First-principles data

Crystal	Case	Method	Remark	Result
4H SiC(10-10) on Pnma Ca2Sn(100)	-	r²SCAN+rVV10	-	interface separation energy 1.89 J/m²; shortest interatomic distance across the interface 2.39 Å; interface dipole 2.25 eV
P2/c GdTaO4(001) on Pbca HfO2(010)	-	r²SCAN+rVV10 with HSE06 band edges	4f levels left out	valence band discontinuity ΔEv (positive if higher in the film) 0.22 eV; conduction band discontinuity ΔEc (positive if higher in the film) -0.18 eV
a-Hf₀.₈La₀.₂O₁.₉–Si₃Ge interface	-	r²SCAN with hybrid band edges	a learned potential made the glass; this method failed its lab check	conduction band discontinuity ΔEc (positive if higher in the insulator) 1.893 eV; valence band discontinuity ΔEv (positive if higher in the semiconductor) 3.417 eV
I-42d CuAlTe2(110) on Fd-3m Mg2GeO4(110)	-	r²SCAN+rVV10 with HSE06 band edges	-	valence band discontinuity ΔEv (positive if higher in the film) 2.80 eV; conduction band discontinuity ΔEc (positive if higher in the film) -0.34 eV
Fm-3m Cu(100) on Fd-3m ZrW2(100)	-	r²SCAN+rVV10	-	interface separation energy 3.99 J/m²; shortest interatomic distance across the interface 2.45 Å; ΔΦ (film relative to the substrate) 0.39 eV
rhombohedral NaInSe₂ (10-14)/cubic Na₂S (111) heterointerface	-	r²SCAN+rVV10 with HSE06 band edges	-	valence band discontinuity ΔEv (positive if higher in the film) -0.23 eV; conduction band discontinuity ΔEc (positive if higher in the film) -2.03 eV
junction between Si₀.₅₉₃₇₅Ge₀.₄₀₆₂₅ and Ge on Si(001)	-	HSE06 + SOC	-	conduction band discontinuity ΔEc (positive if higher in the second layer) 0.255 eV; valence band discontinuity ΔEv (positive if higher in the first layer) -0.631 eV; calculated bandgap of the first layer 0.831 eV; calculated bandgap of the second layer 0.455 eV
crystalline Mo₃Ni/a-Al₂O₃, with 7 O/nm² at the interface	-	r2SCAN	a learned potential made the glass	vacuum WF of the gate electrode with the dielectric removed 5.198 eV; W_sep (unrelaxed) 1.471 J/m²
crystalline TiAlC₂/a-Al₂O₃, with 4.5 O/nm² at the interface	-	r2SCAN	a learned potential made the glass	vacuum WF of the gate electrode with the dielectric removed 4.735 eV
junction between Si₀.₆₈₇₅Ge₀.₂₁₈₇₅Sn₀.₀₉₃₇₅ and Ge on Si(001)	-	HSE06 + SOC	-	conduction band discontinuity ΔEc (positive if higher in the second layer) 0.348 eV; valence band discontinuity ΔEv (positive if higher in the first layer) -0.481 eV; calculated bandgap of the first layer 0.589 eV; calculated bandgap of the second layer 0.455 eV
P63/mmc MoS2(0001) on Pnma YScO3(110)	-	r²SCAN+rVV10	-	interface separation energy 0.40 J/m²; shortest interatomic distance across the interface 3.01 Å; interface dipole 0.37 eV
F_i at the NiSi₂(111)/Si(111) interface, type B	impurity sheet density 0.49×10¹⁴ cm⁻²	r2SCAN	another sort of site lies lower; an idealized interface; this method failed its lab check	solute segregation energy ΔE_seg referenced to a bulk-like site in Si -0.65 eV; segregation energy from bulk NiSi₂ -2.15 eV; dopant-induced shift of the electron Schottky barrier -0.13 eV